Computed values

compound & space group & system & functional & result \\
\hline
TaO₂(OH) & P1 & - & r²SCAN shifted to the HSE06 gap & n(0) 2.02; ion-clamped dielectric constant 4.09; optical constant n at 589 nm 2.07; birefringence Δn at long wavelengths 0.097; refractive-index anisotropy at 589 nm 0.111; ν_d 27 \\
RhGe₄P₄ & P1 & - & DFT (r2SCAN) & 4d-projected local density of states at the Fermi level per eV per rhodium atom 0.72; 4s-projected local density of states at the Fermi level per eV per germanium atom 0.13; 4p-projected local density of states at the Fermi level per eV per germanium atom 0.15; 3p-projected local density of states at the Fermi level per eV per phosphorus atom 0.18 \\
Cs₂NaMnF₆ & C2/m & - & r²SCAN+U & V_zz(Na) -0.76 ×10²¹ V/m²; Na quadrupolar asymmetry parameter η_Q 0.09; Na quadrupolar coupling constant C_Q (absolute value) 1.92 MHz; highest-frequency Na NQR line 0.959 MHz \\
C14H19N2O2 & Cc & - & r²SCAN+rVV10 & valence band edge splitting ΔE_v between spin channels 0.87 eV; fully spin-polarised energy range at the bottom of the conduction band 1.14 eV \\
CeAcUS6 & P-31c & - & r²SCAN+rVV10 & abs(m_spin) on U (SOC) 1.05 μB; total spin magnetic moment with spin-orbit coupling 0.92 μB per formula unit \\
AuZn2 & Cmcm & - & DFT (r2SCAN) & Drude plasma frequency 8.17 eV; Fermi velocity v_F (rms) 12.5 ×10⁵ m/s; product of electrical resistivity ρ and carrier mean free path λ 9.63 ×10⁻¹⁶ Ω m²; ω_p,min 7.45 eV; largest intraband plasma frequency 8.53 eV; best-axis ρλ 8.90 ×10⁻¹⁶ Ω m² \\
BiP & C2/m & - & r²SCAN+rVV10 & 6s-projected local density of states at the Fermi level per eV per bismuth atom 0.025; 6p-projected local density of states at the Fermi level per eV per bismuth atom 0.33; 3p-projected local density of states at the Fermi level per eV per phosphorus atom 0.052 \\
HfFeNi4 & F-43m & - & DFT (r2SCAN) & abs(m_spin) on Hf (SOC) 0.18 μB; abs(m_spin) on Fe (SOC) 3.24 μB; abs(m_spin) on Ni (SOC) 0.43 μB; total spin magnetic moment with spin-orbit coupling 4.22 μB per formula unit \\
Ru2TaAl & P4/mmm & - & DFT (r2SCAN) & formation energy from the elements -0.76 eV atom⁻¹ \\
Ge3Ir2Te3 & R-3 & - & DFT (r2SCAN) & average QTAIM charge of Ge 0.51 e; average QTAIM charge of Ir -0.63 e; average QTAIM charge of Te -0.09 e \\
BaNi₂Al & Pmmn & - & DFT (r2SCAN) & maximum ρλ over the transport axes 71.1 ×10⁻¹⁶ Ω m² \\
RhAu₅ & Amm2 & - & DFT (r2SCAN) & average QTAIM atomic volume of Rh 15.4 Å³; average QTAIM atomic volume of Au 17.3 Å³ \\
LaCo₂PN & Cmcm & - & DFT (r2SCAN) & La 5d orbital occupancy per atom 1.9; occupied La 5d band center relative to the Fermi level -3.34 eV; La 4f orbital occupancy per atom 0.3; occupied La 4f band center relative to the Fermi level -2.18 eV; Co 3d orbital occupancy per atom 7.7; occupied Co 3d band center relative to the Fermi level -2.42 eV \\
FrRb₄F₅ & C2/m & - & DFT (r2SCAN) & DOS effective mass m_d* of the conduction band 0.44 m_e; electron effective density of states (Nc) at 300 K 7.3e+18 per cm³; ΔE to next CB 1.49 eV; hole effective mass 16 m_e; m_dh* 20 m_e; valence-band effective DOS at 300 K 2.3e+21 per cm³ \\
C₂₉H₃₅NO₆ & P1 & - & r²SCAN+rVV10 shifted to the HSE06 gap & n(0) 1.69; ion-clamped dielectric constant 2.86; optical constant n at 589 nm 1.73; birefringence Δn at long wavelengths 0.137; refractive-index anisotropy at 589 nm 0.172; ν_d 23 \\
Hf₃N & R3̄c & - & DFT (r2SCAN) & DOS(E_F) 0.66 per eV per atom \\
LaYPt2 & Amm2 & - & DFT (r2SCAN) & elastic constant C11 132 GPa; elastic constant C12 85.4 GPa; elastic constant C13 92.7 GPa; elastic constant C22 126 GPa; elastic constant C23 68.2 GPa; elastic constant C33 147 GPa \\
Mg₂Pt₄Si₃ & Cmce & - & DFT (r2SCAN) & Drude plasma frequency 4.68 eV; Fermi velocity v_F (rms) 6.31 ×10⁵ m/s; product of electrical resistivity ρ and carrier mean free path λ 15.4 ×10⁻¹⁶ Ω m²; ω_p,min 4.09 eV; largest intraband plasma frequency 5.40 eV; best-axis ρλ 12.3 ×10⁻¹⁶ Ω m² \\
BaCaSn₂O₆ & Pmn2₁ & - & DFT (r2SCAN) & bulk modulus 157 GPa \\
Sc₅CuAg₄ & P4/mmm & - & DFT (r2SCAN) & ε″ (interband, 3 eV) 7.9; ε″ (interband, 5 eV) 6.3 \\
Mg₂RhSn₂ & C2/m & - & DFT (r2SCAN) & 400–700 nm absorption cross section per volume of a sphere in water in the small-particle limit 17 μm²/μm³; 700–1350 nm absorption cross section per volume of a sphere in water in the small-particle limit 5.8 μm²/μm³ \\
Y₄PtGa₃ & Pmm2 & - & DFT (r2SCAN) & formation energy from the elements -0.87 eV atom⁻¹ \\
OsOF₃ & Cmcm & 189Os Mössbauer parameters & r²SCAN+rVV10 & Os isomer shift relative to a ¹⁸⁹Ir source 0.36 mm/s \\
Cs₂RbMnF₆ & I4/m & - & r²SCAN+U & Rb quadrupolar coupling constant C_Q (absolute value) 7.69 MHz; highest-frequency Rb NQR line 3.84 MHz; V_zz(Mn) -8.93 ×10²¹ V/m²; Mn quadrupolar asymmetry parameter η_Q 0.00; Mn quadrupolar coupling constant C_Q (absolute value) 71.3 MHz; highest-frequency Mn NQR line 21.4 MHz \\